Simulation summary

Task: estimate the DFT-r2SCAN result for Si: the Si(001) surface with 2 F and 1 Si added, structure c6ad65.
Answer: energy referenced to the starting point -0.37 eV

Task: estimate the PBEsol result for HfO2: polar orthorhombic HfO2 with 1 N, 1 Zr and 3 H added, and 1 Hf and 1 O removed, in charge state +2, structure d41cff.
Answer: energy referenced to the starting point -0.21 eV